When an F atom (in F5Mo; bonded to Mo, and to Ti of the surface; F-Mo 2.21 Å, F-surface Ti 1.92 Å) of reacted MoF6 (split into F5MoO (with O from the slab, on Ti) and F (on Ti)) on hydroxylated anatase TiO2 (001) facet with 4.7 singly coordinated OH groups per nm² (coverage = 0.78/nm2) is calculated with r2SCAN+rVV10 (remark: the real surface's full reconstruction is left out; other products may be lower), the z − z(top heavy atom of the adsorbate-free surface) is 0.2 Å.
We ran PBEsol ΔSCF on r2SCAN+rVV10 geometries on an O atom (in a molecule with no bond to the surface; bonded to C; accepting 2 H bonds from O) of intact adsorbed HCOOH on hydroxylated α-Al2O3(0001) (15.3 bridging OH/nm²) (coverage = 0.73/nm2) (remark: not checked against measurements) and found that its O 1s binding energy shift relative to O bonded to C in gas-phase HCOOH is -1.98 eV.
We ran HSE06 ΔSCF on r2SCAN+rVV10 geometries on a Cl atom (in Cl3MoO; bonded to Mo, and to Hf of the surface; Cl-Mo 2.47 Å, Cl-surface Hf 2.70 Å; one of 2 alike) of the adsorbed product of the step O-H* + MoOCl4 → O-MoOCl3* + HCl on hydroxyl-covered monoclinic HfO2(-111) with OH densities of 2.3 nm⁻² (terminal) and 2.3 nm⁻² (bridging) (coverage = 0.76/nm2) (remark: not checked against measurements; the product may have lower forms) and found that its Cl 2p3/2 binding energy shift relative to Cl bonded to Mo in gas-phase MoOCl4 is -1.81 eV.
We ran r2SCAN+rVV10//rev-vdW-DF2 on solid Cu4(C3H5O2)3(O2CCF3) (C3H5O2 has SMILES CCC(=O)[O-]) (molecular solid with P-1 symmetry, 2-formula-unit primitive cell, idealized ordered version of a disordered crystal) (remark: the same calculation in rev-vdW-DF2 missed its lab check on differences between like compounds) and found that its energy of sublimation in the static-lattice approximation is 215.8 kJ mol⁻¹ and its Δ_subH at 298 K (approximated by static Δ_subE − 2RT) is 210.8 kJ mol⁻¹.
We ran r2SCAN+rVV10 on the reaction In(CH3)3(g) → In(CH3)2* + CH3* (dissociative adsorption; In(CH3)2 goes to the N atom and CH3 to the Ga atom) at two bonded surface atoms (bare Ga and bare N) on unpassivated clean GaN(10-10) surface (surface cell area 1.32 nm²) (remark: not checked against measurements) and found that its E_ads before reaction (negative = bound) is -1.82 eV and its reaction energy relative to the separated reactants is -2.67 eV.
We ran binary-encounter-Bethe (BEB) theory on Hartree-Fock orbitals with an ωB97M-V threshold on gaseous CF3CH2CHF2 (name: 1,1,1,3,3-pentafluoropropane) (remark: not checked against measurements; its ionization threshold is unsure) and found that its electron energy at the ionization cross section maximum is 116 eV.
When the reaction Ge-H* + SiH3Me → Ge-SiH2Me* + H2 (SiH3Me = methylsilane) on Ge(100)-(2×1), with one H on each dimer atom (1.28 nm² cell, gas at 10 Pa) is calculated with transition-state theory on rev-vdW-DF2//r2SCAN+rVV10 (remark: this method missed its lab check on sticking probabilities; other bonds change too), the log10 of net reaction events per site per second at 150 °C, disregarding competing reactions is -14.4, the log10 of net reaction events per site per second at 250 °C, disregarding competing reactions is -11.5, the log10 of net reaction events per site per second at 350 °C, disregarding competing reactions is -9.4 and the log10 of net reaction events per site per second at 450 °C, disregarding competing reactions is -7.9.
We ran r2SCAN on HSE06 geometries on Al on Si's site next to interstitial H in alpha-quartz SiO2 [P3221] (charge -1, spin 1/2, about C1 symmetry, nucleus: Al with 4 O at 1.72 to 1.73 Å, part of the defect, 2.44 Å from the atom with the most spin) (remark: this charge is never the stable one; the isotropic part lacks core polarization) and found that its a_iso(²⁷Al) is -6.33 MHz and its b(²⁷Al) = (A∥ − A_iso)/2 is 0.81 MHz.
When the zinc vacancy paired with the zinc vacancy in InGaZnO4 [P2/m] (Ga and Zn ordered in rows, charge -1, spin 1/2, about C1 symmetry, nucleus: In with 6 O at 2.08 to 2.27 Å, 4.67 Å from the atom with the most spin) is calculated with r2SCAN on HSE06 geometries, the ¹¹⁵In nuclear quadrupole coupling constant is 230 MHz and the local spin population from Voronoi analysis is 0.001 electrons.
We ran ωB97X-D3(BJ) on gaseous Zr(NMe2)⁻ (triplet, anion of: (dimethylamido)zirconium) and found that its zero-point energy is 2.178 eV.
We ran r2SCAN on r2SCAN+rVV10 geometries on a Zn atom (in CH3Zn; bonded to C, and to 2 Si and 2 Ni of the surface) of reacted ZnMe2 (split into CH3Zn (on Ni and Si) and CH3 (on Si)) on clean NiSi(010) surface (indexed in Pnma with b as the shortest axis) (coverage = 0.89/nm2) (remark: the thin slab distorts; the surface is metastable, as it has a lower form; other products may be lower) and found that its Bader atomic charge q(Zn) in the electronic ground state is 0.47 e, its q_Bader(Zn) with the core hole (hole charge included) is 0.76 e and its core-hole-induced increase in the adsorbate's Bader electron count (overestimates CT) is 0.75.
We ran B3LYP-D4/C-PCM with no outer waters on the water-solvated [Ge(OH)2(H2O)] complex (three-coordinate pyramidal, singlet) and found that its length of the Ge–O(H) bond is 1.859 Å and its bond length R(Ge–OH₂) is 2.290 Å.
When Pd3Tl2Se2 [R-3m] (r2SCAN-optimized geometry) is calculated with HSE06 + Boltzmann transport with a constant relaxation time (remark: the same calculation in r2SCAN missed its lab check on Hall coefficients for a constant mean free path), the 295 K ordinary Hall coeff. (low field, B along a, − for electrons, + for holes) is -6.00 ×10⁻¹⁰ m³/C, the low-field ordinary RH (295 K, H ∥ c) is -6.63 ×10⁻¹⁰ m³/C and the ordinary RH at 295 K (low-field limit, directional average, negative if electron-like) is -6.21 ×10⁻¹⁰ m³/C.
We ran vdW-DF2 on NbCl5 on clean Ru(0001) (molecular adsorption, coverage 0.99 nm⁻²) (remark: the same calculation in r2SCAN+rVV10 missed its lab check) and found that its binding energy to the surface (negative if bound) is -2.56 eV.
We ran transition-state theory on ωB97M-V//r2SCAN+rVV10 on the reaction O-[C4H12NSi]* + Ru(EtCp)2 → O-Ru(EtCp)* + [C4H12NSi]EtCp (Ru(EtCp)2 = bis(ethylcyclopentadienyl)ruthenium) at a full inhibitor layer of bis(dimethylamino)dimethylsilane (bound by SiMe2(NMe2)2 + H* → SiC4H12N* + C2H7N; 2.0 per nm²), less one molecule per cell, on β-Si3N4(0001) with 6.0 OH and 6.0 NH per nm² (1.50 nm² cell, gas at 10 Pa) (remark: not checked against measurements; from a constrained structure, not a true saddle; the slab has a lower form; with estimated vibrations) and found that its log10[k(250 °C)/s⁻¹] for the adsorbed precursor state reacting is -48.1.
We ran transition-state theory on PBE0-D3(BJ) on r2SCAN+rVV10 geometries on one H2 molecule in sp²-bonded amorphous BN (remark: not checked against measurements; the glass is a bond-switching model; for the intact gas, which may also react with the glass; uncertain by an order of magnitude or more; a real film may be far more permeable; in some cells the gas reacts beyond the saddle) and found that its 5-cell median of log₁₀ permeability at 25 °C in the dilute limit, with permeability in mol·m/(m²·s·Pa) is -37.1, its 5-cell median of log₁₀ permeability at 200 °C in the dilute limit, with permeability in mol·m/(m²·s·Pa) is -28.4 and its 5-cell median of log₁₀ permeability at 400 °C in the dilute limit, with permeability in mol·m/(m²·s·Pa) is -23.9.